Q: What does rev-vdW-DF2 give for an ordered monolayer of the sulfonic acid C10H5F17O3S (R-SO3H → RSO3* + H*, R = 1H,1H,2H,2H-perfluorodecyl, H* on a surface anion) on adsorbate-free GaN(10-10) (3.04 molecules per nm², 1 per cell) (remark: this kind of calculation missed its lab check; such tilts were far too large)?
A: The tilt angle of the tails relative to the surface normal is 39 °.

Task: estimate the rev-vdW-DF2 result for an ordered monolayer of the thiol C12H23F3S (R-SH → RS* + H*, R = 12,12,12-trifluorododecyl, H* on a surface anion) on bare rutile SnO2(110) (2.33 molecules per nm², 1 per cell) (remark: this kind of calculation missed its lab check; sensitive to the slab's thickness; such tilts were far too large).
Answer: tilt angle of the tails relative to the surface normal 64 °

Q: What does rev-vdW-DF2 give for an ordered monolayer of the phosphonic acid C18H39O3P (R-PO(OH)2 → RPO3H* + ½ H2, R = octadecyl) on bare Al(111) (4.84 molecules per nm², 1 per cell) (remark: this kind of calculation missed its lab check; such tilts were far too large)?
A: The tilt angle of the tails relative to the surface normal is 35 °.

Q: What does rev-vdW-DF2 give for an ordered monolayer of the thiol C10H5F17S (R-SH → RS* + H*, R = 1H,1H,2H,2H-perfluorodecyl, H* on a surface anion) on bare tetragonal SrTiO3(001), SrO-ended (1.65 molecules per nm², 1 per cell) (remark: this kind of calculation missed its lab check; such tilts were far too large)?
A: The tilt angle of the tails relative to the surface normal is 70 °.

Task: estimate the rev-vdW-DF2 result for an ordered monolayer of the carboxylic acid C11H5F17O2 (R-COOH → RCOO* + ½ H2, R = 1H,1H,2H,2H-perfluorodecyl) on bare Ni(111) substrate (2.75 molecules per nm², 1 per cell) (remark: this kind of calculation missed its lab check; such tilts were far too large).
Answer: tilt angle of the tails relative to the surface normal 45 °

Q: What does rev-vdW-DF2 give for an ordered monolayer of the silanetriol C11H24O3Si (O-H* + R-Si(OH)3 → O-Si(OH)2R* + H2O, R = undec-10-enyl) on hydroxyl-terminated α-Al2O3(0001) (bridging OH, 15.3 nm⁻²) (5.11 molecules per nm², 1 per cell) (remark: this kind of calculation missed its lab check; such tilts were far too large; the silanes aren't cross-linked)?
A: The tilt angle of the tails relative to the surface normal is 2 °.

Task: estimate the rev-vdW-DF2 result for an ordered monolayer of the thiol C6H5F9S (R-SH → RS* + ½ H2, R = 1H,1H,2H,2H-perfluorohexyl) on adsorbate-free TiN(100) (2.8 molecules per nm², 1 per cell) (remark: this kind of calculation missed its lab check; such tilts were far too large).
Answer: tilt angle of the tails relative to the surface normal 52 °

Q: What does rev-vdW-DF2 give for an ordered monolayer of the amine C6H7N (R-NH2 → RNH2*, R = phenyl) on clean rutile GeO2(110) (2.8 molecules per nm², 1 per cell) (remark: this kind of calculation missed its lab check; sensitive to the slab's thickness; such tilts were far too large)?
A: The tilt angle of the tails relative to the surface normal is 55 °.

Q: What does rev-vdW-DF2 give for an ordered monolayer of the phosphonic acid C11H26NO3P (R-PO(OH)2 → RPO3H* + ½ H2, R = 11-aminoundecyl) on bare Ag(111) substrate (4.63 molecules per nm², 1 per cell) (remark: this kind of calculation missed its lab check; such tilts were far too large)?
A: The tilt angle of the tails relative to the surface normal is 38 °.

Task: estimate the rev-vdW-DF2 result for an ordered monolayer of the thiol C8H18S (R-SH → RS* + ½ H2, R = octyl) on bare WC(0001), ending in W (4.55 molecules per nm², 1 per cell) (remark: this kind of calculation missed its lab check; such tilts were far too large).
Answer: tilt angle of the tails relative to the surface normal 38 °

Task: estimate the rev-vdW-DF2 result for an ordered monolayer of the alkyne C10H18 (Ge-H* + R-C≡CH → Ge-CH=CHR*, R = octyl) on Ge(111), with one H on each top Ge atom (3.61 molecules per nm², 1 per cell) (remark: this kind of calculation missed its lab check; such tilts were far too large).
Answer: tilt angle of the tails relative to the surface normal 52 °

Task: estimate the rev-vdW-DF2 result for an ordered monolayer of the carboxylic acid C13H23F3O2 (R-COOH → RCOO* + H*, R = 12,12,12-trifluorododecyl, H* on a surface anion) on adsorbate-free AlN(10-10) (3.24 molecules per nm², 1 per cell) (remark: this kind of calculation missed its lab check; such tilts were far too large).
Answer: tilt angle of the tails relative to the surface normal 52 °